Simulation summary

Task: estimate the r2SCAN meta-GGA result for the (100) facet of YWN2 (space group Pnma, no. 62) (top layer N, then N).
Answer: E_surf 2.88 J/m^2

Task: estimate the r2SCAN meta-GGA result for the (10-11) facet of SrZn2P2 (space group P-3m1, no. 164) (top layer Zn, then P).
Answer: E_surf 0.48 J/m^2

Q: What does r2SCAN meta-GGA give for the (101) facet of ordered Ba2.5Sr0.5Mg2 (space group P4/mmm, no. 123) (top layer Mg, then Ba and Mg)?
A: The E_surf is 0.49 J/m^2.

Q: What does r2SCAN+rVV10 give for the (010) facet of Ca5Ga2Sb6 (space group Pbam, no. 55) (top layer half a layer of Ca, then Ca and Sb)?
A: The E_surf is 0.76 J/m^2.

Q: What does r2SCAN meta-GGA give for the (110) surface of MgAg2Ga (space group Fm-3m) (ending in MgAg2Ga over MgAg2Ga)?
A: The E_surf is 0.81 J/m^2.

Q: What does r2SCAN meta-GGA give for the (101) surface of RhAu2Zn3 (space group P4/mmm) (ending in Zn over Au)?
A: The E_surf is 1.33 J/m^2.

Task: estimate the r2SCAN meta-GGA result for the (100) surface of La4Pt2Bi (space group Cmcm) (ending in La4Pt2Bi over La4Pt2Bi).
Answer: E_surf 0.97 J/m^2

Task: estimate the r2SCAN+rVV10 result for the (011) surface of C13H14Cl2N2Pb (space group P21/m) (ending in Cl over PbH, H, C, CH, H, NCl, C2N and CH).
Answer: E_surf 0.23 J/m^2

Q: What does r2SCAN meta-GGA give for the (100) facet of LaIr2GaSi (space group P4/nmm, no. 129) (top layer LaIr2GaSi, then LaIr2GaSi)?
A: The E_surf is 1.48 J/m^2.

Task: estimate the r2SCAN meta-GGA result for the (100) surface of V5Te4 (space group C2/m) (ending in Te over V).
Answer: E_surf 0.42 J/m^2

Task: estimate the r2SCAN meta-GGA result for the (110) facet of Fe2AlO4 spinel (space group Fd-3m, no. 227) (top layer half a layer of FeO2, then FeAlO2).
Answer: E_surf 1.33 J/m^2

Q: What does r2SCAN meta-GGA give for the (01-11) surface of Sm2O2Se (space group P-3m1) (ending in O over Sm)?
A: The E_surf is 0.69 J/m^2.

Q: What does r2SCAN+rVV10 give for the (11-24) facet of KZnSb (space group P63/mmc, no. 194) (top layer KZnSb, then KZnSb)?
A: The E_surf is 0.52 J/m^2.

Q: What does r2SCAN meta-GGA give for the (10-10) facet of BaSrGa2Si2 (space group P-3m1, no. 164) (top layer Ga (out of GaSi), then Si (out of GaSi) and BaSr)?
A: The E_surf is 0.87 J/m^2.

Q: What does r2SCAN meta-GGA give for the (100) surface of Ca2InGaN2 (space group P4mm) (ending in half a plane of CaInN over CaGaN)?
A: The E_surf is 0.90 J/m^2.

Task: estimate the r2SCAN+rVV10 result for the (102) facet of Ag2InGaTe4 (space group I-42m, no. 121) (top layer Ag2InGaTe4, then Ag2InGaTe4).
Answer: E_surf 0.38 J/m^2